amorphous HfO2 surface with an OH density of 6.7 nm⁻², reaction O-H* + HfCpCl3 → O-HfCl3* + CpH (HfCpCl3 = trichloro(cyclopentadienyl)hafnium) at a full inhibitor layer of butanethiol (bound by BuSH + OH* → C4H9S* + H2O; 3.3 per nm²), slab cell with a surface area of 1.19 nm² by ωB97M-V//r2SCAN+rVV10 (remark: not checked against measurements; a surface atom is drawn up, over an unknown barrier; one patch of a glass that a learned potential made) => reaction energy to the adsorbed products, relative to the separated reactants 0.21 eV